Computed values

## P21/c ZrO2 with 3.12% of the cations replaced by Sr, charge-balanced by O vacancies at 1.56% site concentration, clamped to the polar phase's (001) plane at +2% biaxial strain, in its own lowest orientation, one quasi-random Zr31SrO63 cell
r2SCAN+rVV10 results
average AIM (Bader) charge of Sr: 1.59 e
average AIM (Bader) charge of Zr: 2.68 e
average AIM (Bader) charge of O: -1.34 e

## vacancy-compensated P42/nmc HfO2 with 6.25 cation% Sr and 3.12% of the O sites empty (dopants filling adjacent cation layers in sequence, layer normal along c of the polar phase), stress-free, Hf30Sr2O62 cell
r2SCAN+rVV10 results
remark: the tetragonal cell is distorted, and is tetragonal only on average
average AIM (Bader) charge of Sr: 1.61 e
average AIM (Bader) charge of Hf: 2.73 e
average AIM (Bader) charge of O: -1.37 e

## HfO2 in the tetragonal P42/nmc structure with Sr replacing 3.12% of the cations, charge-balanced by vacancies on 1.56% of the O sites, clamped to the polar phase's (111) plane at +1% biaxial strain, in its own lowest orientation, one quasi-random Hf31SrO63 cell
r2SCAN+rVV10 results
remark: the tetragonal cell is distorted, and is tetragonal only on average
average AIM (Bader) charge of Sr: 1.60 e
average AIM (Bader) charge of Hf: 2.73 e
average AIM (Bader) charge of O: -1.37 e

## monoclinic (P21/c) HfO2 with Sr on 6.25% of the cation sites and compensating vacancies on 3.12% of the O sites, stress-free, one quasi-random Hf30Sr2O62 cell
r2SCAN+rVV10 results
average AIM (Bader) charge of Sr: 1.59 e
average AIM (Bader) charge of Hf: 2.71 e
average AIM (Bader) charge of O: -1.36 e

## Hf0.5Zr0.5O2 in the tetragonal P42/nmc structure with Sr replacing 3.12% of the cations, charge-balanced by vacancies on 1.56% of the O sites, clamped to the polar phase's (111) plane at -2% biaxial strain, in its own lowest orientation, one quasi-random Zr16Hf15SrO63 cell
r2SCAN+rVV10 results
remark: the tetragonal cell is distorted, and is tetragonal only on average
average AIM (Bader) charge of Sr: 1.59 e
average AIM (Bader) charge of Hf: 2.73 e
average AIM (Bader) charge of Zr: 2.69 e
average AIM (Bader) charge of O: -1.36 e

## antipolar orthorhombic (Pbca) ZrO2 doped with 9.38 cat.% Sr, charge-compensated by oxygen vacancies on 4.69% of the O sites, stress-free, one quasi-random Zr29Sr3O61 cell
r2SCAN+rVV10 results
average AIM (Bader) charge of Sr: 1.60 e
average AIM (Bader) charge of Zr: 2.67 e
average AIM (Bader) charge of O: -1.35 e